DFT results

LDA+U predicts that MnS2O6F2 in P-3 (remark: doubtful) has a hole conductivity effective mass (directional harmonic mean) of 2.829 m₀.
DFT (PBEsol) predicts that Ba2CaO12SrTi4 in I4mm (remark: doubtful) has a hole conductivity effective mass (directional harmonic mean) of 1.386 m₀.
mBEEF predicts that Ga2BP3 in Cm has a hole conductivity effective mass (directional harmonic mean) of 0.273 m₀.
DFT (PBEsol) predicts that Cd3STe3Zn in R3m (remark: doubtful: the gap is so narrow that the bands may be inverted) has a hole conductivity effective mass (directional harmonic mean) of 0.126 m₀.
SG4 predicts that CaPb4S5 in Immm has a hole conductivity effective mass (directional harmonic mean) of 0.202 m₀.
DFT (PBEsol) gives KBiSSe in R3m (remark: doubtful) a hole conductivity effective mass (directional harmonic mean) of 1.595 m₀.
mTASK gives OPoSr2 in P4/nmm a hole conductivity effective mass (directional harmonic mean) of 0.819 m₀.
r2SCAN meta-GGA predicts that Cs2O4RbTc in I-42m (remark: doubtful) has a hole conductivity effective mass (directional harmonic mean) of 5.567 m₀.
vdW-DF2 gives a sheet of Sb3AsSe6 in P21/m (1 layer) a hole conductivity effective mass (directional harmonic mean) of 1.222 m₀.
DFT-LDA gives Hf4PtS10 in C2/m a hole conductivity effective mass (directional harmonic mean) of 0.856 m₀.
HSE06 hybrid DFT gives HgMg2Te4Zn in Pmm2 a hole conductivity effective mass (directional harmonic mean) of 0.329 m₀ and a HgZn3Te4–HgMg3Te4 mixing energy (Pmm2 endmembers as reference) of 7.216 meV per atom.
r2SCAN meta-GGA gives Ag2AlGaS2Te2 in C2 (remark: doubtful: two programs disagree under PBEsol) a hole conductivity effective mass (directional harmonic mean) of 0.554 m₀.